DFT results

[r2SCAN+rVV10] IrMnO4 in I4_1md: largest on-site spin moment = 2.545 Bohr magnetons
[HISS] CsVMo2O8, (10-10) surface slab, ~15 Å thick: largest on-site spin moment = 1.575 Bohr magnetons
[MGGAC] Cs6Tl3Ti3Br17Cl in I4mm: largest on-site spin moment = 0.944 Bohr magnetons
[r2SCAN+D3(BJ)] nickel phosphorus triselenide in R-3, two-dimensional structure, 1-layer-thick film (remark: not the ground state): largest on-site spin moment = 1.342 Bohr magnetons
[PBEsol] (100) MnAuO3 surface in P2_1/m, t_film = 8.9 Å (remark: not the ground state): largest on-site spin moment = 3.128 Bohr magnetons
[HSE12] Sc3Ti2TaN6 in C2/m, vanadium on the titanium site, 1-in-6 replacement (remark: doubtful): largest on-site spin moment = 1.921 Bohr magnetons
[PBEsol] ZrHg in P4/mmm, Ti(Zr) center, 1-in-16 replacement: largest on-site spin moment = 0.781 Bohr magnetons
[r2SCAN+rVV10] (100) Na3CoO2 surface in P4_2/mnm, t_film = 13.9 Å: largest on-site spin moment = 1.755 Bohr magnetons
[AM05+U] NdBi2O4I in P4/mmm: largest on-site spin moment = 2.867 Bohr magnetons
[r2SCAN+rVV10] CaSc4NiO8 in R3m: largest on-site spin moment = 1.667 Bohr magnetons
[r2SCAN] KNaMg2P2 in P4mm, neutral P vacancy (site 1 of 2), 24-atom cell: largest on-site spin moment = 0.038 Bohr magnetons
[PBEsol] FePd3Cu in Cmcm, (100) surface, 7.8 Å film: largest on-site spin moment = 3.324 Bohr magnetons
[HSE06] (100) CdVO3 surface in Pnma, t_film = 21.4 Å: largest on-site spin moment = 0.784 Bohr magnetons
[HSE06] Ag2Cr2TiSe6 in P-31m: largest on-site spin moment = 3.160 Bohr magnetons
[PBEsol] (110) TaRuFeAl surface in F-43m, t_film = 8.5 Å: largest on-site spin moment = 0.983 Bohr magnetons
[PBEsol] (010) strontium iron niobate surface in P2_1/c, t_film = 11.1 Å (remark: not the ground state): largest on-site spin moment = 3.772 Bohr magnetons